According to optB88-vdW//rev-vdW-DF2, the formation of Al* and CH3CH(CH2)CH3* from Al(CH3CH(CH2)CH3)* over the Al-terminated (100) facet of NiAl (remark: this method puts whole depositions too far uphill) has a reaction energy at infinite separation of the adsorbed species of -0.27 eV.

According to PBEsol on HSE06 geometries, a Co-for-Al substitution in alpha-Al2O3 in R-3c (charge -2, spin 1, about C3 symmetry, nucleus: O with 3 Al at 1.77 to 1.87 Å and 1 Co at 2.04 Å, 2.04 Å from the atom with the most spin, mean of 3 alike) has an isotropic ¹⁷O HFCC of -14.3 MHz, a ¹⁷O dipolar hyperfine coupling T (A∥ = a_iso + 2T) of -3.02 MHz, an e²qQ/h for ¹⁷O of 2.00 MHz and a Voronoi spin population of the atom of 0.023 electrons.

At the rev-vdW-DF2 on r2SCAN+rVV10 geometries level, the reaction Hf-O + NH3 → Hf-NH2 + H-O of one molecule with one Hf-O bond in amorphous HfAl2O5 network (at one 2 Å bond picked as typical, with the attacked Hf bonded to 7 O, and the leaving O to 1 Al and 2 Hf at angles of 103° and 121° to the bond) (remark: not checked against measurements; a learned potential made the glass; the search is unsure in glasses with a metal) shows an energy of the unreacted molecule adjacent to the bond vs. the isolated molecule and guest-free glass of 0.85 eV.

According to ωB97M-V/C-PCM//B3LYP-D4, the aqueous cleavage of the Si-O bond of SiF-O at a corner of the prism Si6O9, on the edge between its two triangles, whose other corners bear H (a cluster model of SiO2) by water (3 further explicit waters, in pure water, an alternative to the lowest path found, associative path) (remark: this method missed its lab check) has a maximum Gibbs energy rise from the reactants or any minimum to a later transition state at 25 °C of 69.1 kJ mol⁻¹.

According to DFT-HSE06, Ta on Hf's site next to interstitial N in monoclinic HfO2 in P21/c (charge +1, spin 1/2, about C1 symmetry, nucleus: O with 2 Hf at 2.07 Å and 1 Ta at 2.09 Å, 2.61 Å from the atom with the most spin) (remark: this charge is never the stable one; the sign means little, as η is near 1) has an e²qQ/h for ¹⁷O of -1.51 MHz and an EFG asymmetry parameter η of 0.95.

At the DFT-HSE06 level, a pair made of a Na-for-Mg substitution and a Li-for-Mg substitution in MgO (charge 0, spin 1, about C2v symmetry, nucleus: Mg with 6 O at 2.07 to 2.15 Å, 2.15 Å from the atom with the most spin, mean of 4 alike) (remark: HSE06, which gave the structure, may spread the hole too far) shows an e²qQ/h for ²⁵Mg of 3.45 MHz, an EFG asymmetry parameter η of 0.13, a Voronoi spin population of the atom of -0.006 electrons, a s contribution to the site's PAW-sphere spin magnetisation of -0.001 electrons, a spin-up minus spin-down p occupation in the atom's PAW sphere of -0.001 electrons and a Nd↑ − Nd↓ in the atom's PAW sphere of -0.001 electrons.

According to PBEsol on rescaled r2SCAN geometries, a free-standing [2-1-10] NW (diameter 1.21 nm) of MoP in P-6m2 (26 atoms per repeat, as Mo13P13) (remark: functionals differ widely on its moments; another spin state competes) has a max. site magnetic moment of 0.12 μB, an algebraically smallest magnetic moment on any atom (largest moment defined as positive) of -0.08 μB and a sum of local magnetic moments per 26-atom cell of 0.36 μB.

According to PBEsol ΔSCF on r2SCAN+rVV10 geometries, a surface Rh atom (bonded to 9 Rh, and to Cl of the adsorbate; level with the adsorbate-free surface's top heavy atom; one of 5 alike) beside the adsorbed product of the step MoOCl4 → MoOCl3* + Cl* on bare Rh(111) (coverage 1.01 per nm²) (remark: its lab check passed, but had no case like this; the product may have lower forms) has a binding energy of the Rh 3d5/2 photoemission line (zero at the Fermi level, calibrated using one measured line) of 306.89 eV and a Rh 3d5/2 core-level shift with respect to the substrate line of -0.33 eV.

At the transition-state theory on RPBE with r2SCAN+rVV10's prefactor level, an Ir adatom on a pseudomorphic monolayer of Cu on Ir(111) (remark: not checked against measurements; it's partly embedded in the top layer; the added element's arrangement is assumed; the prefactor is assumed, and may be tenfold off; only a scale, as the barrier is under 3 kT) shows an exchange rate per path with a surface atom at 25 °C of 5.3e+11 s⁻¹, an exchange rate per path with a surface atom at 100 °C of 8.7e+11 s⁻¹, an exchange rate per path with a surface atom at 250 °C of 1.5e+12 s⁻¹ and an exchange rate per path with a surface atom at 400 °C of 2.1e+12 s⁻¹.

According to DFT-HSE06, a pair made of a N-for-O substitution and an Al-for-Hf substitution in HfZrO4 in Pc (polar orthorhombic phase, Hf and Zr in alternate (001) planes, charge +1, spin 1/2, on the O site with 2 Hf and 1 Zr at a mean 2.11 Å, about C1 symmetry, nucleus: Zr with 6 O at 2.03 to 2.22 Å and 1 N at 2.36 Å, 2.36 Å from the atom with the most spin) (remark: the isotropic part is numerically unsure by about 3 MHz; the isotropic part lacks core polarization) has a smallest-magnitude principal value of the ⁹¹Zr hyperfine tensor of 7.95 MHz, an A(⁹¹Zr) principal value (middle in magnitude) of 8.09 MHz and an A(⁹¹Zr) principal value (largest in magnitude) of 9.48 MHz.

According to ωB97M-V/C-PCM//B3LYP-D4, the oxidative reaction between the HO2⁻ ion and the Si–H bond of Si(GeH3)F2–H (model cluster for SiGe) in aqueous medium (3 further explicit waters, etchant at 1 mol/L, multistep oxidation) (remark: this method missed its lab check; probably too high, as this functional overestimates saddles with a long O-O bond) has a free energy of activation ΔG_act (25 °C, max. rise from reactants or any prior minimum, even off-path) of 85.9 kJ mol⁻¹ and a log10 of the pseudo-first-order Eyring rate constant per bond in s⁻¹ at 25 °C and 1 mol/L etchant of -2.3.

At the DFT-r2SCAN level, an O atom (bonded to 1 In, 1 Ga and 1 Zn; to 2 In, 1 Ga and 1 Zn without the defect; 2.62 Å from the defect) at an O vacancy with one H 3.7 Å away (charge -1; as H on metal; the missing O was bonded to 1 In, 1 Ga and 1 Zn; the metals nearest to the vacant site are In at 2.2 Å, In at 2.6 Å, Ga at 3.3 Å, Zn at 3.6 Å and Ga at 3.8 Å) in non-crystalline In–Ga–Zn oxide with [In]:[Ga]:[Zn] = 2:1:1 (remark: not checked against measurements; a learned potential made the glass; it may ionize in a larger cell; metals trap two of the electrons, and in HSE06 such forms are almost never as stable as charge +1; includes a lasting rearrangement of the glass; without the cell's charged background, about 0.2 eV higher per unit of positive charge; with the core hole its sign may differ) shows an initial-state contribution to the O 1s binding energy shift from the average over O atoms in the defect-free film of -0.46 eV and a change in the atom's initial-state O 1s binding energy on introducing the defect of 0.00 eV.

At the PBE0-D3(BJ) on r2SCAN+rVV10 geometries level, the reaction Ge-Se + HF → Ge-F + H-Se of one molecule with one Ge-Se bond in amorphous GeSe network (at one 2.4 Å bond picked for a low product, with the attacked Ge bonded to 4 Se, and the leaving Se to 2 Ge at an angle of 94° to the bond) (remark: a learned potential made the glass) shows a calculated band gap Eg at Γ of the pristine host (no molecule present) of 1.97 eV, a calculated Γ-point band gap of the supercell in the pre-reaction complex of 1.97 eV, a calculated Eg (Γ point, TS) of 2.08 eV and a calculated Eg (supercell, Γ, product state) of 1.95 eV.

At the DFT-r2SCAN level, a pair made of a Fe interstitial defect and a substitutional Ge impurity in Si (net spin 3 μB at charge +1 and 2 μB at charge 0) (remark: the pair isn't bound at some charges; this method missed its lab check) shows an ε(0/+) − Ev of 0.17 eV and an Ec − ε(0/+) of 0.60 eV.

According to DFT-r2SCAN, a pair made of a substitutional Sb impurity and a substitutional S impurity in Ge (in its lowest form at each charge) has a lowest of the three principal elastic dipole components, charge +1, Fermi level pinned to the VBM (positive = lattice dilation) of 2.0 eV, an intermediate principal value of the force dipole tensor (elastic dipole, positive for dilation of the crystal) in the +1 charge state, EF at the valence band top of 2.0 eV and a largest elastic dipole eigenvalue at charge +1, Fermi energy at the valence-band maximum (positive if the lattice expands) of 13.7 eV.

At the HISS level, a pair made of a Si monovacancy and a P-for-Ge substitution in zincblende SiGe (an ordered alloy, net spin 0 μB at charge +1 and 1 μB at charge 0) shows a mass-weighted lattice relaxation ΔQ between the +1 and 0 charge states of 2.89 amu^½ Å and a largest atomic displacement between the +1 and 0 charge states of 0.18 angstrom.

At the DFT-PBEsol level, the band of the O-H stretch of hydrogen-bonded OH bonded to Ga (one mode per cell) at the reacting site after the step O-H* + Si(OEt)4 → O-Si(OEt)3* + EtOH on amorphous InGaZnO4 with 6.9 OH/nm² (1.2 nm² cell) (remark: such values missed their lab check in r2SCAN+rVV10; one small patch, and a learned potential made the glass; the product may have lower forms) shows an ω_harm of 3388 cm^-1.

According to TASK on r2SCAN+rVV10 geometries, a shorted capacitor of polar (Pca21) Hf0.5Zr0.5O2 (001) between Mo(110) electrodes (8 cation planes thick, ordered alloy, bcc Mo strained to fit the film, abrupt single-domain model, polarization counted from cubic fluorite, with Nb in place of the metal of the electrode's first plane at its top interface, at the bottom electrode) (remark: the same calculation in r2SCAN+rVV10 missed its lab check; includes any change in the interface's bonding) has an electron barrier change ΔΦn upon polarization switching (away from the electrode minus toward it) of -0.07 eV.

At the PBEsol on HSE06 geometries level, a pair made of an O monovacancy and a Zr-for-La substitution in hexagonal La2O3 (charge +2, spin 1/2, on the O site with 4 La at a mean 2.39 Å, about C3v symmetry, nucleus: La with 7 O at 2.35 to 2.93 Å, 3.82 Å from the atom with the most spin, mean of 6 alike) shows a Voronoi spin population of the atom of 0.003 electrons.

At the TASK on r2SCAN geometries level, F-43m ZnTe containing 2.8×10²⁰ cm⁻³ of P_Te defects (1.56% of Te sites) (periodic array of neutral dopants, at the undoped r2SCAN+rVV10 lattice, no spin-orbit coupling) (remark: not checked against measurements) shows a distance of EF below the VB edge of 0.102 eV and a depth of EF below the CB edge of 2.704 eV.

At the LAK ΔSCF on r2SCAN geometries level, a Ga atom (neighbours O at 1.83, 1.98, 2.10 and 2.21 Å; H at 1.56 Å; nearest metal Ga at 2.95 Å; 1.56 Å from the defect) at an O vacancy holding two H (charge 0; as two H on metals; the missing O was bonded to 3 Ga; nearest metals Ga at 1.9 Å, Ga at 2.3 Å, Ga at 2.4 Å, Ga at 2.9 Å and Ga at 3.0 Å) in a-InGaO (In:Ga = 1:2) (remark: not checked against measurements; a learned potential made the glass) shows a Ga 2p chemical shift in binding energy, referenced to the average of all Ga sites in the defect-free film of -0.16 eV.

At the DFT-PBEsol level, Mg on the Al site at the Σ11 (113)[1-10] symmetric tilt grain boundary in L1_2 Al3Sc (one solute atom per 1.11 nm²) (remark: not checked against measurements) shows an energy of the solute at its most stable segregation site minus that on a substitutional site in bulk Al3Sc of -0.14 eV.

According to ωB97M-V/SMD//B3LYP-D4, the Si–N bond-breaking reaction of Si(NHSiH3)(OH)2-NHSiH3 (a cluster representing silicon nitride) with HF and H3PO4 in water (3 further explicit waters, etchant at 1 mol/L, its parts already together, an alternative to the lowest path found, associative path) (remark: this method missed its lab check; ωB97M-V's Si-N barriers are far below those from measured etch rates) has a maximum Gibbs energy rise from the reactants or any minimum to a later transition state at 25 °C of 40.0 kJ mol⁻¹.

According to r2SCAN+rVV10//rev-vdW-DF2, CH3CH(CH3)NCCH3 adsorbed on the NiSi (010) facet terminated by nickel and silicon (b axis shortest, c axis longest) (remark: the same calculation in rev-vdW-DF2 missed its lab check) has a reaction energy to form it from the gases CH4, NH3 and H2 of 3.07 eV.